Compound  Symmetry  Case  Method  Remark  Total magnetic moment per atom [μB per atom]
UCuC2  P4/nmm  -  PBEsol  -  0.2
HoFe3C2  P6/mmm  -  r2SCAN  -  1.1
Fe3Al2B2  Cmmm  (1 1 0) facet, 14.2 Å slab  HISS  -  0.8
CoPd3Ni3  Imm2  -  HISS  -  0.9
AgCuF6  R-3  (10-10) facet, 4.5 Å slab  PBEsol  -  0.0
Mg4Zn2CoNiF16  P-1  -  LDA  -  0.2
TiAlBr2Cl4  P-1  -  r2SCAN  -  0.1
InMnF3  Ama2  (1 0 0) facet, 4.1 Å slab  r2SCAN  not the ground state  1.0
CoAgCu2  R3m  (11-20) surface, 3.9 Å film  PBEsol  -  0.4
VPt3  -  (001) film, about 9 Å thick ({0001} on the underlying hexagonal axes), with Pd for the outermost Pt  HSE06  -  0.4
CoCu8  I4/mmm  (001) surface, 5.3 Å film  PBEsol  -  0.1
Nb2MnSi2  P4/mbm  -  HSE06  not the ground state  0.6
NiBiO4  I41md  (1 1 0) facet, 7.1 Å slab  r2SCAN  -  0.2
TaCo2  Cmcm  -  r2SCAN  -  1.1
NdTeCl  -  (001) film, about 8 Å thick, with S for the outermost Te  MS0  -  1.0
CsNiBr3  P63/mmc  -  PBEsol  -  0.4